Compound  Space group  Functional  Result
CuAl3P2Se2  P-4m2  r2SCAN meta-GGA  C11 146 GPa; C12 36.2 GPa; C13 62.6 GPa; C33 113 GPa; C44 49.6 GPa; C66 26.3 GPa
KCrF6  R-3  HSE06 hybrid DFT  highest Cr on-site moment magnitude within atom-centered spheres 0.86 μB
Y8As3Se5  R-3m  r2SCAN meta-GGA  interband contribution to ε2 at 0.5 eV 23; interband contribution to ε2 at 0.75 eV 10; interband contribution to ε2 at 1 eV 3.6; interband contribution to ε2 at 1.25 eV 1.8; interband contribution to ε2 at 1.5 eV 1.2; interband contribution to ε2 at 2 eV 0.99
PbAl(OH)2F3  P-1  r²SCAN+rVV10  bulk modulus divided by modulus of rigidity 2.57; longitudinal sound velocity 4.03 km s⁻¹; transverse speed of sound 2.04 km s⁻¹; average acoustic velocity 2.29 km s⁻¹; Debye temperature (ΘD) 308 K; amorphous limit of the lattice thermal conductivity 0.93 W/m·K
Y8PTe4S3  R-3m  r²SCAN+rVV10  mean Bader basin volume V_Bader of Y 16.2 Å3; mean Bader basin volume V_Bader of P 30.8 Å3; mean Bader basin volume V_Bader of Te 38.9 Å3; mean Bader basin volume V_Bader of S 27.9 Å3
K2MgHF3  Immm  r2SCAN meta-GGA  ΔE(VB1–VB2) 2.61 eV
CaCu4ZnGa2  R-3m  r2SCAN meta-GGA  compression modulus 81 GPa
antifluorite Rb2O  Fm-3m  GW (G0W0@r²SCAN)  calculated direct gap Eg^dir 3.80 eV; quasiparticle residue at the top of the valence band 0.70; Z factor at the conduction band edge 0.83; calculated energy gap including spin-orbit interaction 3.12 eV; calculated SOC-corrected minimum direct gap 3.79 eV